Relaxed structures from a DFT study of Ru(Me-amd)2(CO)2 adsorbed on Al-terminated RuAl(100) precovered with 2.5 CH3 per nm²

They can include metastable forms and reference structures, such as a clean host or a free molecule. Learned potentials proposed many of the starting structures, and made any amorphous part.

A slab (Al72C14H30N4O2Ru55), relaxed in rev-vdW-DF2 with the first 72 atoms held:
177
Lattice="12.6974 0 0 0 12.6974 0 0 0 32.5" pbc="T T F"
Al 0 0 6
Al 4.233 0 6
Al 8.465 0 6
Al 2.116 2.116 6
Al 6.349 2.116 6
Al 10.581 2.116 6
Al 0 4.233 6
Al 4.233 4.233 6
Al 8.465 4.233 6
Al 2.116 6.349 6
Al 6.349 6.349 6
Al 10.581 6.349 6
Al 0 8.465 6
Al 4.233 8.465 6
Al 8.465 8.465 6
Al 2.116 10.581 6
Al 6.349 10.581 6
Al 10.581 10.581 6
Ru 2.116 0 7.496
Ru 6.349 0 7.496
Ru 10.581 0 7.496
Ru 0 2.116 7.496
Ru 4.233 2.116 7.496
Ru 8.465 2.116 7.496
Ru 2.116 4.233 7.496
Ru 6.349 4.233 7.496
Ru 10.581 4.233 7.496
Ru 0 6.349 7.496
Ru 4.233 6.349 7.496
Ru 8.465 6.349 7.496
Ru 2.116 8.465 7.496
Ru 6.349 8.465 7.496
Ru 10.581 8.465 7.496
Ru 0 10.581 7.496
Ru 4.233 10.581 7.496
Ru 8.465 10.581 7.496
Al 0 0 8.993
Al 4.233 0 8.993
Al 8.465 0 8.993
Al 2.116 2.116 8.993
Al 6.349 2.116 8.993
Al 10.581 2.116 8.993
Al 0 4.233 8.993
Al 4.233 4.233 8.993
Al 8.465 4.233 8.993
Al 2.116 6.349 8.993
Al 6.349 6.349 8.993
Al 10.581 6.349 8.993
Al 0 8.465 8.993
Al 4.233 8.465 8.993
Al 8.465 8.465 8.993
Al 2.116 10.581 8.993
Al 6.349 10.581 8.993
Al 10.581 10.581 8.993
Ru 2.116 0 10.489
Ru 6.349 0 10.489
Ru 10.581 0 10.489
Ru 0 2.116 10.489
Ru 4.233 2.116 10.489
Ru 8.465 2.116 10.489
Ru 2.116 4.233 10.489
Ru 6.349 4.233 10.489
Ru 10.581 4.233 10.489
Ru 0 6.349 10.489
Ru 4.233 6.349 10.489
Ru 8.465 6.349 10.489
Ru 2.116 8.465 10.489
Ru 6.349 8.465 10.489
Ru 10.581 8.465 10.489
Ru 0 10.581 10.489
Ru 4.233 10.581 10.489
Ru 8.465 10.581 10.489
Al 4.23 0.011 11.962
Al 12.694 0.01 11.952
Al 2.122 2.124 11.989
Al 6.343 2.09 11.967
Al 10.585 2.12 11.993
Al 0.013 4.228 11.964
Al 4.219 4.238 11.966
Al 8.476 4.239 11.954
Al 2.105 6.343 11.964
Al 6.362 6.348 11.979
Al 10.577 6.351 11.984
Al 4.234 8.474 11.965
Al 8.455 8.462 11.977
Al 12.695 8.462 11.961
Al 2.118 10.584 11.951
Al 6.348 10.572 11.957
Al 10.576 10.573 11.963
Al 8.472 12.695 11.954
Ru 6.33 4.168 13.436
Ru 2.114 0.042 13.506
Ru 6.351 0.02 13.493
Ru 10.583 0.026 13.529
Ru 0.003 2.117 13.534
Ru 8.467 2.116 13.517
Ru 2.158 4.2 13.547
Ru 10.586 4.229 13.513
Ru 4.235 6.381 13.478
Ru 8.486 6.369 13.532
Ru 12.667 6.352 13.505
Ru 4.227 10.557 13.514
Ru 8.467 10.557 13.513
Ru 12.692 10.584 13.489
Ru 4.241 2.157 13.568
Ru 6.316 8.442 13.556
Ru 10.552 8.433 13.582
Ru 2.148 8.468 13.553
Al 4.236 0.01 14.73
Al 0.017 4.235 14.744
Al 8.437 4.242 14.722
Al 2.108 6.323 14.74
Al 0 8.461 14.744
Al 2.11 10.626 14.729
Al 6.35 10.596 14.727
Al 8.459 12.692 14.748
Al 0.002 0.007 14.764
Al 6.377 6.264 14.834
Al 10.581 10.585 14.76
Al 4.288 4.286 14.936
Al 8.415 8.453 14.918
Al 4.256 8.453 15.042
Al 2.124 2.125 15.094
Al 6.358 2.1 15.069
Al 10.572 2.146 15.073
Al 10.576 6.303 15.085
C 5.512 5.861 16.601
O 4.678 4.867 16.711
O 8.139 8.372 16.921
C 6.377 1.934 17.071
C 2.128 2.129 17.105
C 10.549 2.146 17.082
C 10.664 6.252 17.096
N 4.212 8.627 17.114
H 5.372 10.389 17.195
H 1.628 9.449 17.262
H 3.626 10.7 17.304
H 6.096 0.907 17.368
H 11.488 5.606 17.449
C 7.173 7.851 17.441
H 1.992 1.114 17.521
H 9.903 1.347 17.486
H 11.558 1.99 17.503
H 7.375 2.127 17.501
H 3.081 2.517 17.505
H 1.319 2.756 17.52
H 10.176 3.102 17.492
H 9.736 5.862 17.55
H 10.824 7.26 17.519
H 5.664 2.62 17.557
C 4.428 10.004 17.612
C 3.13 7.997 17.801
H 0.977 7.932 17.93
Ru 5.622 7.183 18.035
C 1.801 8.657 18.003
N 3.511 6.881 18.322
H 6.99 4.206 18.588
H 2.893 4.931 18.624
H 4.519 10.014 18.709
C 2.694 5.932 19.035
H 1.617 6.151 18.974
H 1.756 9.109 19.009
H 8.274 5.149 19.388
C 7.218 4.82 19.467
N 6.301 5.934 19.517
H 3.002 5.926 20.093
N 5.596 7.895 20.261
H 7.128 4.17 20.354
C 6.177 6.751 20.576
H 4.519 9.59 20.833
C 5.304 8.927 21.227
H 6.183 9.565 21.443
C 6.688 6.361 21.935
H 7.789 6.414 21.949
H 6.411 5.325 22.177
H 4.931 8.532 22.19
H 6.307 7.022 22.721

A slab (Al72C14H30N4O2Ru55), relaxed in rev-vdW-DF2 with the first 72 atoms held:
177
Lattice="12.6974 0 0 0 12.6974 0 0 0 32.5" pbc="T T F"
Al 0 0 6
Al 4.233 0 6
Al 8.465 0 6
Al 2.116 2.116 6
Al 6.349 2.116 6
Al 10.581 2.116 6
Al 0 4.233 6
Al 4.233 4.233 6
Al 8.465 4.233 6
Al 2.116 6.349 6
Al 6.349 6.349 6
Al 10.581 6.349 6
Al 0 8.465 6
Al 4.233 8.465 6
Al 8.465 8.465 6
Al 2.116 10.581 6
Al 6.349 10.581 6
Al 10.581 10.581 6
Ru 2.116 0 7.496
Ru 6.349 0 7.496
Ru 10.581 0 7.496
Ru 0 2.116 7.496
Ru 4.233 2.116 7.496
Ru 8.465 2.116 7.496
Ru 2.116 4.233 7.496
Ru 6.349 4.233 7.496
Ru 10.581 4.233 7.496
Ru 0 6.349 7.496
Ru 4.233 6.349 7.496
Ru 8.465 6.349 7.496
Ru 2.116 8.465 7.496
Ru 6.349 8.465 7.496
Ru 10.581 8.465 7.496
Ru 0 10.581 7.496
Ru 4.233 10.581 7.496
Ru 8.465 10.581 7.496
Al 0 0 8.993
Al 4.233 0 8.993
Al 8.465 0 8.993
Al 2.116 2.116 8.993
Al 6.349 2.116 8.993
Al 10.581 2.116 8.993
Al 0 4.233 8.993
Al 4.233 4.233 8.993
Al 8.465 4.233 8.993
Al 2.116 6.349 8.993
Al 6.349 6.349 8.993
Al 10.581 6.349 8.993
Al 0 8.465 8.993
Al 4.233 8.465 8.993
Al 8.465 8.465 8.993
Al 2.116 10.581 8.993
Al 6.349 10.581 8.993
Al 10.581 10.581 8.993
Ru 2.116 0 10.489
Ru 6.349 0 10.489
Ru 10.581 0 10.489
Ru 0 2.116 10.489
Ru 4.233 2.116 10.489
Ru 8.465 2.116 10.489
Ru 2.116 4.233 10.489
Ru 6.349 4.233 10.489
Ru 10.581 4.233 10.489
Ru 0 6.349 10.489
Ru 4.233 6.349 10.489
Ru 8.465 6.349 10.489
Ru 2.116 8.465 10.489
Ru 6.349 8.465 10.489
Ru 10.581 8.465 10.489
Ru 0 10.581 10.489
Ru 4.233 10.581 10.489
Ru 8.465 10.581 10.489
Al 12.691 0.001 11.945
Al 4.245 0.007 11.97
Al 2.124 2.126 11.969
Al 6.355 2.09 11.995
Al 10.576 2.13 11.98
Al 0.004 4.242 11.968
Al 4.226 4.21 11.959
Al 8.463 4.228 11.959
Al 6.364 6.343 11.952
Al 10.602 6.338 11.988
Al 2.099 6.356 11.971
Al 4.233 8.468 11.966
Al 8.466 8.473 11.952
Al 12.687 8.461 11.954
Al 2.125 10.59 11.96
Al 6.337 10.59 11.983
Al 10.572 10.58 11.972
Al 8.454 12.691 11.962
Ru 10.574 0.029 13.515
Ru 4.272 2.15 13.549
Ru 8.476 2.114 13.51
Ru 12.668 2.126 13.505
Ru 6.307 4.192 13.517
Ru 10.586 4.234 13.547
Ru 2.149 4.271 13.536
Ru 4.219 6.305 13.451
Ru 8.503 6.345 13.498
Ru 10.587 8.439 13.526
Ru 2.114 8.499 13.471
Ru 6.332 8.48 13.503
Ru 0.029 10.588 13.523
Ru 4.218 10.571 13.544
Ru 2.113 12.678 13.492
Ru 0.009 6.355 13.555
Ru 8.413 10.576 13.559
Ru 6.349 12.671 13.57
Al 4.23 0.018 14.744
Al 12.694 0.021 14.732
Al 2.118 2.122 14.716
Al 8.438 4.234 14.733
Al 6.343 6.333 14.697
Al 8.459 8.441 14.732
Al 10.573 10.581 14.722
Al 8.467 0.008 14.764
Al 0.025 4.234 14.765
Al 4.231 8.418 14.824
Al 0.02 8.471 14.754
Al 2.161 6.413 14.923
Al 6.242 10.509 15.048
Al 2.151 10.586 14.998
Al 6.391 2.1 15.065
Al 10.562 2.144 15.076
Al 4.223 4.239 15.09
Al 10.595 6.33 15.082
C 3.454 7.943 16.635
O 2.633 6.963 16.737
H 6.805 8.014 16.978
N 2.229 10.806 16.996
H 3.153 0.018 17.081
C 10.617 2.077 17.09
C 6.635 2.167 17.059
C 4.021 4.205 17.089
C 10.582 6.397 17.096
H 8.105 9.243 17.127
N 6.064 9.986 17.089
H 1.382 0.085 17.218
H 7.63 1.775 17.332
H 12.286 11.176 17.314
H 6.585 3.201 17.438
H 3.026 4.579 17.38
H 10.308 1.089 17.479
H 11.638 2.265 17.467
H 4.112 3.171 17.463
H 10.018 5.561 17.547
H 11.607 6.348 17.507
H 10.126 7.332 17.472
C 7.077 8.966 17.453
H 8.182 11.523 17.512
C 2.278 12.192 17.501
H 5.876 1.589 17.612
H 9.96 2.828 17.561
H 4.762 4.815 17.635
Ru 3.927 9.356 17.835
C 1.35 10.067 17.835
H 11.949 9.527 17.887
C 12.598 10.406 18.032
C 6.142 11.057 18.022
C 7.479 11.664 18.348
H 7.11 8.798 18.541
N 2.013 9.172 18.492
H 7.4 0.038 18.562
N 5.02 11.333 18.587
H 2.375 12.205 18.598
H 1.72 7.19 19.035
C 4.598 8.218 19.096
H 12.419 10.786 19.052
H 4.546 0.603 19.2
H 7.913 11.168 19.233
C 1.434 8.192 19.388
H 0.339 8.262 19.427
C 4.908 12.348 19.621
O 4.92 7.463 19.927
H 5.855 12.547 20.146
H 1.848 8.335 20.396
H 4.167 12.009 20.359

A slab (Al72C14H30N4O2Ru55), relaxed in rev-vdW-DF2 with the first 72 atoms held:
177
Lattice="12.6974 0 0 0 12.6974 0 0 0 32.5" pbc="T T F"
Al 0 0 6
Al 4.233 0 6
Al 8.465 0 6
Al 2.116 2.116 6
Al 6.349 2.116 6
Al 10.581 2.116 6
Al 0 4.233 6
Al 4.233 4.233 6
Al 8.465 4.233 6
Al 2.116 6.349 6
Al 6.349 6.349 6
Al 10.581 6.349 6
Al 0 8.465 6
Al 4.233 8.465 6
Al 8.465 8.465 6
Al 2.116 10.581 6
Al 6.349 10.581 6
Al 10.581 10.581 6
Ru 2.116 0 7.496
Ru 6.349 0 7.496
Ru 10.581 0 7.496
Ru 0 2.116 7.496
Ru 4.233 2.116 7.496
Ru 8.465 2.116 7.496
Ru 2.116 4.233 7.496
Ru 6.349 4.233 7.496
Ru 10.581 4.233 7.496
Ru 0 6.349 7.496
Ru 4.233 6.349 7.496
Ru 8.465 6.349 7.496
Ru 2.116 8.465 7.496
Ru 6.349 8.465 7.496
Ru 10.581 8.465 7.496
Ru 0 10.581 7.496
Ru 4.233 10.581 7.496
Ru 8.465 10.581 7.496
Al 0 0 8.993
Al 4.233 0 8.993
Al 8.465 0 8.993
Al 2.116 2.116 8.993
Al 6.349 2.116 8.993
Al 10.581 2.116 8.993
Al 0 4.233 8.993
Al 4.233 4.233 8.993
Al 8.465 4.233 8.993
Al 2.116 6.349 8.993
Al 6.349 6.349 8.993
Al 10.581 6.349 8.993
Al 0 8.465 8.993
Al 4.233 8.465 8.993
Al 8.465 8.465 8.993
Al 2.116 10.581 8.993
Al 6.349 10.581 8.993
Al 10.581 10.581 8.993
Ru 2.116 0 10.489
Ru 6.349 0 10.489
Ru 10.581 0 10.489
Ru 0 2.116 10.489
Ru 4.233 2.116 10.489
Ru 8.465 2.116 10.489
Ru 2.116 4.233 10.489
Ru 6.349 4.233 10.489
Ru 10.581 4.233 10.489
Ru 0 6.349 10.489
Ru 4.233 6.349 10.489
Ru 8.465 6.349 10.489
Ru 2.116 8.465 10.489
Ru 6.349 8.465 10.489
Ru 10.581 8.465 10.489
Ru 0 10.581 10.489
Ru 4.233 10.581 10.489
Ru 8.465 10.581 10.489
Al 8.47 0 11.958
Al 2.114 2.114 11.967
Al 6.358 2.117 11.957
Al 10.574 2.108 11.98
Al 0 4.233 11.95
Al 4.23 4.232 11.953
Al 8.467 4.23 11.954
Al 6.341 6.347 11.954
Al 2.121 6.354 11.974
Al 10.584 6.35 11.965
Al -0.001 8.47 11.955
Al 4.229 8.468 11.956
Al 8.47 8.468 11.953
Al 2.113 10.577 11.99
Al 6.349 10.582 11.96
Al 10.585 10.591 11.991
Al 0.001 12.693 11.96
Al 4.226 12.695 11.957
Ru 6.344 0.002 13.505
Ru 10.582 0.002 13.539
Ru 4.233 2.113 13.526
Ru 8.492 2.12 13.545
Ru 12.671 2.117 13.501
Ru 6.349 4.232 13.513
Ru 10.579 4.21 13.527
Ru 2.119 4.261 13.528
Ru 4.203 6.349 13.531
Ru 8.462 6.349 13.527
Ru 0.03 6.35 13.504
Ru 2.118 8.46 13.521
Ru 6.35 8.462 13.501
Ru 10.577 8.492 13.529
Ru 0.002 10.58 13.521
Ru 4.206 10.586 13.539
Ru 8.491 10.581 13.541
Ru 2.125 12.669 13.544
Al 2.089 2.12 14.745
Al 0.002 4.234 14.742
Al 10.611 6.351 14.742
Al 0.003 8.466 14.743
Al 6.345 10.58 14.748
Al 0.003 12.695 14.749
Al 4.237 0 14.805
Al 8.468 -0.001 14.752
Al 6.362 2.114 14.769
Al 4.23 4.232 14.762
Al 8.467 4.233 14.771
Al 6.323 6.351 14.76
Al 4.228 8.469 14.756
Al 8.465 8.469 14.77
Al 10.598 2.104 15.073
Al 2.108 6.366 15.08
Al 2.095 10.545 15.076
Al 10.61 10.602 15.079
H 1.792 2.254 17.045
C 10.719 2.253 17.081
C 2.052 6.334 17.09
C 2.156 10.443 17.08
C 10.625 10.547 17.094
H 7.863 11.967 17.316
H 8.315 1.013 17.378
H 11.668 2.74 17.368
H 2.68 9.526 17.407
H 6.049 10.636 17.411
H 9.913 2.878 17.504
H 3.339 3.057 17.469
H 1.331 5.587 17.466
H 3.034 6.083 17.531
H 1.751 7.307 17.515
H 11.464 9.941 17.478
H 9.699 10.102 17.502
H 1.153 10.414 17.539
H 2.696 11.3 17.516
H 10.725 11.551 17.543
H 10.691 1.282 17.605
H 0.542 0.335 17.712
C 7.852 0.182 17.93
C 2.476 2.524 17.894
H 7.641 3.002 18.15
C 6.47 0.526 18.388
C 5.677 10.924 18.421
H 1.904 3.247 18.512
N 5.471 12.348 18.531
N 2.925 1.368 18.603
H 4.718 10.409 18.559
C 0.641 0.365 18.81
H 8.495 12.685 18.807
N 6.122 1.719 18.873
C 7.054 2.804 19.065
C 2.079 0.506 19.195
H 0.067 1.236 19.165
H 6.399 10.527 19.161
H 0.184 12.155 19.218
H 6.497 3.719 19.308
H 7.766 2.613 19.89
Ru 4.499 0.939 19.972
N 2.709 12.575 20.173
H 1.24 11.138 20.667
H 2.927 10.581 20.785
C 2.26 11.446 20.941
C 3.982 2.36 21.058
C 5.545 0.245 21.356
O 3.716 3.275 21.719
H 2.273 11.684 22.017
O 6.117 12.486 22.258

A slab (Al72C14H30N4O2Ru55), relaxed in rev-vdW-DF2 with the first 72 atoms held:
177
Lattice="12.6974 0 0 0 12.6974 0 0 0 32.5" pbc="T T F"
Al 0 0 6
Al 4.233 0 6
Al 8.465 0 6
Al 2.116 2.116 6
Al 6.349 2.116 6
Al 10.581 2.116 6
Al 0 4.233 6
Al 4.233 4.233 6
Al 8.465 4.233 6
Al 2.116 6.349 6
Al 6.349 6.349 6
Al 10.581 6.349 6
Al 0 8.465 6
Al 4.233 8.465 6
Al 8.465 8.465 6
Al 2.116 10.581 6
Al 6.349 10.581 6
Al 10.581 10.581 6
Ru 2.116 0 7.496
Ru 6.349 0 7.496
Ru 10.581 0 7.496
Ru 0 2.116 7.496
Ru 4.233 2.116 7.496
Ru 8.465 2.116 7.496
Ru 2.116 4.233 7.496
Ru 6.349 4.233 7.496
Ru 10.581 4.233 7.496
Ru 0 6.349 7.496
Ru 4.233 6.349 7.496
Ru 8.465 6.349 7.496
Ru 2.116 8.465 7.496
Ru 6.349 8.465 7.496
Ru 10.581 8.465 7.496
Ru 0 10.581 7.496
Ru 4.233 10.581 7.496
Ru 8.465 10.581 7.496
Al 0 0 8.993
Al 4.233 0 8.993
Al 8.465 0 8.993
Al 2.116 2.116 8.993
Al 6.349 2.116 8.993
Al 10.581 2.116 8.993
Al 0 4.233 8.993
Al 4.233 4.233 8.993
Al 8.465 4.233 8.993
Al 2.116 6.349 8.993
Al 6.349 6.349 8.993
Al 10.581 6.349 8.993
Al 0 8.465 8.993
Al 4.233 8.465 8.993
Al 8.465 8.465 8.993
Al 2.116 10.581 8.993
Al 6.349 10.581 8.993
Al 10.581 10.581 8.993
Ru 2.116 0 10.489
Ru 6.349 0 10.489
Ru 10.581 0 10.489
Ru 0 2.116 10.489
Ru 4.233 2.116 10.489
Ru 8.465 2.116 10.489
Ru 2.116 4.233 10.489
Ru 6.349 4.233 10.489
Ru 10.581 4.233 10.489
Ru 0 6.349 10.489
Ru 4.233 6.349 10.489
Ru 8.465 6.349 10.489
Ru 2.116 8.465 10.489
Ru 6.349 8.465 10.489
Ru 10.581 8.465 10.489
Ru 0 10.581 10.489
Ru 4.233 10.581 10.489
Ru 8.465 10.581 10.489
Al 2.116 2.11 11.95
Al 2.121 6.353 11.947
Al 8.475 0.019 12.002
Al 6.364 2.108 11.96
Al 10.572 2.108 11.971
Al 4.233 4.233 11.959
Al 8.452 4.219 11.967
Al 12.689 4.223 11.966
Al 6.356 6.354 11.953
Al 10.577 6.362 11.956
Al 0.002 8.479 11.974
Al 4.227 8.472 11.98
Al 8.464 8.461 11.966
Al 2.114 10.581 11.962
Al 6.345 10.584 11.954
Al 10.588 10.59 11.972
Al 4.235 12.69 11.993
Al 12.69 12.679 11.994
Ru 2.115 0 13.519
Ru 4.228 2.088 13.518
Ru 12.675 2.087 13.491
Ru 2.102 4.229 13.495
Ru 6.367 4.234 13.49
Ru 10.543 4.242 13.462
Ru 8.488 6.319 13.541
Ru 12.684 6.349 13.48
Ru 4.232 6.375 13.526
Ru 10.594 8.441 13.545
Ru 2.13 8.462 13.528
Ru 6.317 8.466 13.517
Ru 0.001 10.589 13.541
Ru 4.234 10.582 13.526
Ru 8.467 10.609 13.495
Ru 6.355 12.694 13.525
Ru 10.587 0.036 13.571
Ru 8.506 2.121 13.584
Al 2.087 2.113 14.74
Al 6.356 2.109 14.721
Al 4.243 4.229 14.729
Al 2.095 6.34 14.734
Al 6.355 6.346 14.738
Al 8.451 8.475 14.729
Al 12.679 4.235 14.817
Al 2.121 10.588 14.754
Al 6.353 10.587 14.752
Al 10.58 10.588 14.75
Al 10.621 2.168 14.932
Al 10.607 6.296 14.883
Al 0.028 8.46 14.863
Al 8.454 4.222 14.996
Al 0.007 0.005 15.08
Al 8.474 0.006 15.08
Al 4.216 8.49 15.073
Al 4.236 12.683 15.068
C 11.528 4.057 16.491
O 10.916 2.966 16.749
O 12.577 7.945 16.845
N 8.083 4.245 16.945
C 11.955 6.906 16.996
C 0.051 0.034 17.095
C 4.239 0.032 17.08
H 7.615 2.212 17.07
H 6.164 3.268 17.133
C 4.194 8.486 17.089
C 8.523 12.536 17.094
C 7.226 3.17 17.446
H 8.933 11.548 17.372
H 11.732 0.004 17.527
H 3.244 0.294 17.483
H 4.954 0.777 17.473
H 0.533 0.955 17.47
H 4.064 7.465 17.493
H 5.125 8.895 17.523
H 3.365 9.094 17.493
H 4.516 11.755 17.521
H 0.612 11.877 17.514
H 9.173 0.592 17.574
H 1.596 3.847 17.648
C 8.074 5.402 17.639
N 9.133 6.207 17.587
H 7.526 12.606 17.565
Ru 11.118 5.51 17.774
H 8.063 8.057 17.755
H 9.838 8.181 17.755
H 6.418 6.73 17.963
H 1.902 5.552 18.071
C 8.993 7.572 18.104
C 1.483 4.606 18.449
H 6.081 5.06 18.444
C 6.858 5.829 18.426
H 7.243 3.103 18.545
N 0.107 4.812 18.824
H 8.991 7.602 19.208
H 9.566 2.594 19.31
H 2.096 4.291 19.309
N 10.791 4.316 19.501
H 7.114 6.105 19.461
C 12.086 3.982 19.579
H 12.448 1.888 19.73
C 9.739 3.455 19.984
H 8.802 4.027 20.054
C 12.621 2.802 20.324
H 1.001 2.888 20.503
H 9.958 3.064 20.991
H 12.11 2.676 21.288

A slab (Al72C14H30N4O2Ru55), relaxed in rev-vdW-DF2 with the first 72 atoms held:
177
Lattice="12.6974 0 0 0 12.6974 0 0 0 32.5" pbc="T T F"
Al 0 0 6
Al 4.233 0 6
Al 8.465 0 6
Al 2.116 2.116 6
Al 6.349 2.116 6
Al 10.581 2.116 6
Al 0 4.233 6
Al 4.233 4.233 6
Al 8.465 4.233 6
Al 2.116 6.349 6
Al 6.349 6.349 6
Al 10.581 6.349 6
Al 0 8.465 6
Al 4.233 8.465 6
Al 8.465 8.465 6
Al 2.116 10.581 6
Al 6.349 10.581 6
Al 10.581 10.581 6
Ru 2.116 0 7.496
Ru 6.349 0 7.496
Ru 10.581 0 7.496
Ru 0 2.116 7.496
Ru 4.233 2.116 7.496
Ru 8.465 2.116 7.496
Ru 2.116 4.233 7.496
Ru 6.349 4.233 7.496
Ru 10.581 4.233 7.496
Ru 0 6.349 7.496
Ru 4.233 6.349 7.496
Ru 8.465 6.349 7.496
Ru 2.116 8.465 7.496
Ru 6.349 8.465 7.496
Ru 10.581 8.465 7.496
Ru 0 10.581 7.496
Ru 4.233 10.581 7.496
Ru 8.465 10.581 7.496
Al 0 0 8.993
Al 4.233 0 8.993
Al 8.465 0 8.993
Al 2.116 2.116 8.993
Al 6.349 2.116 8.993
Al 10.581 2.116 8.993
Al 0 4.233 8.993
Al 4.233 4.233 8.993
Al 8.465 4.233 8.993
Al 2.116 6.349 8.993
Al 6.349 6.349 8.993
Al 10.581 6.349 8.993
Al 0 8.465 8.993
Al 4.233 8.465 8.993
Al 8.465 8.465 8.993
Al 2.116 10.581 8.993
Al 6.349 10.581 8.993
Al 10.581 10.581 8.993
Ru 2.116 0 10.489
Ru 6.349 0 10.489
Ru 10.581 0 10.489
Ru 0 2.116 10.489
Ru 4.233 2.116 10.489
Ru 8.465 2.116 10.489
Ru 2.116 4.233 10.489
Ru 6.349 4.233 10.489
Ru 10.581 4.233 10.489
Ru 0 6.349 10.489
Ru 4.233 6.349 10.489
Ru 8.465 6.349 10.489
Ru 2.116 8.465 10.489
Ru 6.349 8.465 10.489
Ru 10.581 8.465 10.489
Ru 0 10.581 10.489
Ru 4.233 10.581 10.489
Ru 8.465 10.581 10.489
Al 12.695 0.011 11.95
Al 8.474 4.236 11.946
Al 4.231 0.007 11.967
Al 2.124 2.136 12.004
Al 6.342 2.089 11.97
Al 10.585 2.118 11.989
Al 0.018 4.235 11.967
Al 4.209 4.226 11.965
Al 2.1 6.34 11.981
Al 6.359 6.353 11.972
Al 10.589 6.354 11.993
Al 4.237 8.472 11.963
Al 8.456 8.465 11.973
Al 12.689 8.457 11.961
Al 2.121 10.59 11.951
Al 6.345 10.576 11.96
Al 10.574 10.574 11.96
Al 8.467 12.695 11.954
Ru 6.328 4.178 13.428
Ru 2.115 0.037 13.514
Ru 6.348 0.026 13.513
Ru 10.581 0.028 13.529
Ru 0.003 2.114 13.527
Ru 8.466 2.112 13.514
Ru 10.581 4.229 13.498
Ru 0.001 6.359 13.539
Ru 4.227 6.362 13.464
Ru 8.475 6.368 13.518
Ru 2.14 8.464 13.516
Ru 4.224 10.55 13.525
Ru 8.463 10.564 13.511
Ru 12.691 10.588 13.48
Ru 4.241 2.146 13.569
Ru 2.155 4.239 13.577
Ru 6.317 8.44 13.559
Ru 10.554 8.436 13.576
Al 4.233 0.004 14.747
Al 0.007 4.232 14.725
Al 8.436 4.241 14.705
Al 0.007 8.474 14.744
Al 2.103 10.601 14.738
Al 6.345 10.596 14.732
Al 0.001 0.009 14.762
Al 6.356 6.265 14.828
Al 10.578 10.587 14.755
Al 8.461 12.695 14.754
Al 4.275 4.275 14.908
Al 2.168 6.375 14.922
Al 8.423 8.457 14.882
Al 4.229 8.388 14.977
Al 2.12 2.141 15.085
Al 6.366 2.123 15.069
Al 10.574 2.155 15.066
Al 10.575 6.301 15.055
C 5.565 5.747 16.643
O 4.722 4.795 16.745
N 2.178 6.746 16.909
O 8.029 8.418 16.947
N 3.96 8.295 17.049
C 2.127 2.074 17.099
C 6.456 2.126 17.085
C 10.555 2.177 17.078
H 0.95 5.064 17.106
C 10.371 6.144 17.054
H 5.204 9.988 17.181
H 9.309 5.928 17.259
C 7.002 7.923 17.341
H 0.104 6.601 17.377
H 2.093 1.029 17.46
H 10.482 1.156 17.494
H 7.075 1.292 17.459
H 5.455 2.033 17.542
H 3.043 2.528 17.516
H 11.471 2.628 17.5
H 9.698 2.749 17.476
H 6.9 3.061 17.472
H 10.944 5.31 17.494
H 3.492 10.362 17.459
H 1.264 2.592 17.555
C 1.046 6.065 17.556
H 10.614 7.066 17.613
C 2.797 7.71 17.559
C 4.285 9.615 17.652
Ru 5.63 7.029 18.087
H 3.046 4.653 18.567
H 1.185 5.919 18.632
H 2.04 9.33 18.739
H 4.463 9.559 18.737
C 2.257 8.258 18.857
H 1.331 7.771 19.167
H 8.442 5.052 19.307
N 4.555 5.74 19.513
H 8.688 6.802 19.491
C 3.405 4.866 19.582
N 6.691 6.227 19.643
H 2.996 8.153 19.665
C 8.095 5.951 19.849
H 3.628 3.894 20.048
C 5.718 5.393 20.052
H 2.584 5.334 20.154
H 6.184 3.321 20.292
C 5.971 4.202 20.923
H 8.317 5.817 20.921
H 5.106 3.968 21.553
H 6.842 4.368 21.568
